Calculated properties

| crystal | space group | case | functional | density of electronic states g(E) within roughly 0.4 eV on either side of the Fermi level [states/eV per atom] |
|---|---|---|---|---|
| GaBNSb | P3m1 | neutral Ga-on-Sb antisite, 36-atom cell | PBE | 0.123 |
| Zr$_{4}$Al$_{2}$CN | P$\bar{3}$m1 | neutral C-on-N antisite defect, 32-atom cell | PBE | 0.374 |